AgAs₂Y (space group Pnma, No. 62)
functional: r2SCAN
first-neighbor distance r(As–As): 2.57 Å
nearest-neighbour Ag–As distance: 2.78 Å
nearest-neighbour Y–As distance: 2.95 Å

Y5SnTe5 (space group C2/m)
functional: r2SCAN+rVV10
nearest-neighbour Y–Sn distance: 3.02 Å
nearest-neighbour Y–Te distance: 3.03 Å

BiLa₂Pt₂ (space group P4/mbm, No. 127)
functional: r2SCAN+rVV10
first-neighbor distance r(Pt–Pt): 2.82 Å
nearest-neighbour La–Pt distance: 3.00 Å
nearest-neighbour Pt–Bi distance: 3.20 Å

As₂GeS₆Tl₂ (space group P3̄, No. 147)
functional: r2SCAN+rVV10
nearest-neighbour As–S distance: 2.25 Å
nearest-neighbour Ge–S distance: 2.43 Å
nearest-neighbour Tl–S distance: 3.20 Å

Cu₂PdZn₂ (space group Immm, No. 71)
functional: r2SCAN
nearest-neighbour Cu–Zn distance: 2.44 Å
first-neighbor distance r(Pd–Pd): 2.68 Å

BaAg2MnV2O8 (space group P-3)
functional: r2SCAN+U
nearest-neighbour V–O distance: 1.68 Å
nearest-neighbour Mn–O distance: 2.14 Å
nearest-neighbour Ag–O distance: 2.32 Å
nearest-neighbour Ba–O distance: 2.86 Å

InRuTi₂ (space group P4/mmm, No. 123)
functional: r2SCAN
nearest-neighbour Ti–Ru distance: 2.63 Å
first-neighbor distance r(In–In): 3.03 Å

Rb3ThBr7 (space group Cm)
functional: r2SCAN+rVV10
nearest-neighbour Th–Br distance: 2.87 Å
nearest-neighbour Rb–Br distance: 3.29 Å

Co₂Mg₉Y₆ (space group Pnnm, No. 58)
functional: r2SCAN
first-neighbor distance r(Co–Co): 2.21 Å
nearest-neighbour Mg–Co distance: 2.69 Å
nearest-neighbour Y–Co distance: 2.82 Å
first-neighbor distance r(Mg–Mg): 2.93 Å
nearest-neighbour Y–Mg distance: 3.25 Å

NiOPd (space group P4/mmm, No. 123)
functional: r2SCAN
nearest-neighbour Ni–O distance: 2.01 Å
nearest-neighbour Pd–O distance: 2.15 Å

I₆Mg₂Ni (space group P3̄1m, No. 162)
functional: r2SCAN+U+rVV10
nearest-neighbour Ni–I distance: 2.80 Å
nearest-neighbour Mg–I distance: 2.90 Å

Ni₄RhW (space group C2/m, No. 12)
functional: r2SCAN
nearest-neighbour W–Ni distance: 2.53 Å
nearest-neighbour Ni–Rh distance: 2.54 Å

CrK₆P₄ (space group P6₃mc, No. 186)
functional: r2SCAN+rVV10
nearest-neighbour Cr–P distance: 2.19 Å
nearest-neighbour K–P distance: 3.20 Å

Br₃InLiNa (space group P2₁/m, No. 11)
functional: r2SCAN+rVV10
nearest-neighbour Li–Br distance: 2.49 Å
nearest-neighbour Na–Br distance: 2.89 Å
nearest-neighbour In–Br distance: 3.14 Å

Au₂Cs₂PaTe₄ (space group C2/m, No. 12)
functional: r2SCAN+rVV10
nearest-neighbour Au–Te distance: 2.68 Å
nearest-neighbour Pa–Te distance: 3.14 Å
nearest-neighbour Cs–Te distance: 3.83 Å

Ag₅IrMg₆ (space group Immm, No. 71)
functional: r2SCAN
nearest-neighbour Mg–Ir distance: 2.71 Å
nearest-neighbour Mg–Ag distance: 2.78 Å

Ag₂AuCl₆Zn (space group P1, No. 1)
functional: r2SCAN+rVV10
nearest-neighbour Zn–Cl distance: 2.24 Å
nearest-neighbour Au–Cl distance: 2.41 Å
nearest-neighbour Ag–Cl distance: 2.50 Å

Ba2LaAlSe5 (space group Cmc21)
functional: r2SCAN+rVV10
nearest-neighbour Al–Se distance: 2.33 Å
nearest-neighbour La–Se distance: 2.88 Å
nearest-neighbour Ba–Se distance: 3.23 Å

AmCdHg₂ (space group Fm3̄m, No. 225)
functional: r2SCAN
nearest-neighbour Am–Hg distance: 3.16 Å
nearest-neighbour Hg–Cd distance: 3.16 Å

Mn₁₂P₇Sm₂ (space group P6̄, No. 174)
functional: r2SCAN
nearest-neighbour Mn–P distance: 2.31 Å
nearest-neighbour Sm–P distance: 2.93 Å

manganese tungstate (space group C2/c, No. 15)
functional: r2SCAN+U
nearest-neighbour W–O distance: 1.78 Å
nearest-neighbour Mn–O distance: 2.05 Å

AgSe₄Tl₂U (space group P2/m, No. 10)
functional: r2SCAN+rVV10
nearest-neighbour U–Se distance: 2.69 Å
nearest-neighbour Ag–Se distance: 2.79 Å
nearest-neighbour Tl–Se distance: 3.18 Å

Ca₂F₂Te (space group I4/mmm, No. 139)
functional: r2SCAN
nearest-neighbour Ca–F distance: 2.34 Å
nearest-neighbour Ca–Te distance: 3.36 Å

Ag3ZnCl6 (space group Cmc21)
functional: r2SCAN
nearest-neighbour Zn–Cl distance: 2.23 Å
nearest-neighbour Ag–Cl distance: 2.47 Å

Ag₃F₁₂LiRb₄ (space group Im3̄m, No. 229)
functional: r2SCAN
nearest-neighbour Ag–F distance: 2.11 Å
nearest-neighbour Li–F distance: 2.18 Å
nearest-neighbour Rb–F distance: 3.04 Å

CrO₇P₂ (space group C2, No. 5)
functional: r2SCAN+U
nearest-neighbour P–O distance: 1.51 Å
nearest-neighbour Cr–O distance: 1.88 Å

CuGeMn₂ (space group P4/mmm, No. 123)
functional: r2SCAN
nearest-neighbour Mn–Cu distance: 2.66 Å
nearest-neighbour Mn–Ge distance: 2.66 Å

Cl₆CsHoMn (space group P312, No. 149)
functional: r2SCAN+U+rVV10
nearest-neighbour Mn–Cl distance: 2.55 Å
nearest-neighbour Ho–Cl distance: 2.62 Å
nearest-neighbour Cs–Cl distance: 3.43 Å

AuLa₃N (space group Cmcm, No. 63)
functional: r2SCAN+rVV10
nearest-neighbour La–N distance: 2.53 Å
nearest-neighbour La–Au distance: 3.03 Å

LuNaTe₂ (space group P3̄m1, No. 164)
functional: r2SCAN+rVV10
nearest-neighbour Lu–Te distance: 3.03 Å
nearest-neighbour Na–Te distance: 3.22 Å

BaMnO₉Si₃ (space group P6̄c2, No. 188)
functional: r2SCAN+U
nearest-neighbour Si–O distance: 1.61 Å
nearest-neighbour Mn–O distance: 1.88 Å
nearest-neighbour Ba–O distance: 2.76 Å

NiCO3 (space group R-3c)
functional: r2SCAN+U
nearest-neighbour C–O distance: 1.28 Å
nearest-neighbour Ni–O distance: 2.08 Å